Computed values

## Ni8In2Se (space group No. 123), in the Pd8In2Se lattice
DFT (LDA) results
avg. NN distance r_NN: 2.634 angstrom
average distance from the Ni site to its first coordination shell: 2.772 angstrom

## AsNbSe4 (space group No. 65), in the SbNbSe4 lattice
DFT-PBE results
avg. NN distance r_NN: 2.650 angstrom
average nearest-neighbor distance at the 6-coordinate As site: 2.777 angstrom

## cesium cadmium tribromide (space group No. 194), shear strain of +3.6% between the [11-20] and [1-100] directions
DFT-PBEsol results
avg. NN distance r_NN: 2.963 angstrom
shortest Br–X distance (X in the first shell): 2.760 angstrom
largest Br–ligand distance in the first coordination shell: 2.779 angstrom

## Sn2GeSiN4 (space group P21), on the lattice of Zn2GeSiN4
DFT-PBEsol results
avg. NN distance r_NN: 1.842 angstrom
average nearest-neighbor distance at the 4-coordinate Sn site: 2.314 angstrom

## AgBiAsI (space group No. 160), in the AgBiPI lattice
PBE+D3(BJ) results
avg. NN distance r_NN: 2.832 angstrom
average nearest-neighbor distance at the 6-coordinate As site: 2.805 angstrom

## Pt2GaBi (space group Pmmn), -3% biaxial strain in the (001) plane, other dimensions held
DFT-PBEsol results
avg. NN distance r_NN: 2.567 angstrom
shortest Pt–X distance (X in the first shell): 2.497 angstrom
largest Pt–ligand distance in the first coordination shell: 2.877 angstrom

## FeNiO4, sheet
DFT-PBEsol results
avg. NN distance r_NN: 1.864 angstrom
vertical height h between the lowest and highest atoms: 1.916 angstrom
a-axis length: 2.790 angstrom
b-axis lattice constant: 4.862 angstrom
average nearest-neighbor distance at the 6-coordinate Ni site: 1.873 angstrom

## Bi2ScIn3Sb2Te12, sheet, +1.5% biaxial strain in its plane
DFT-PBE results
avg. NN distance r_NN: 2.973 angstrom
vertical height h between the lowest and highest atoms: 7.180 angstrom
shortest In–X distance (X in the first shell): 2.914 angstrom
largest In–ligand distance in the first coordination shell: 3.342 angstrom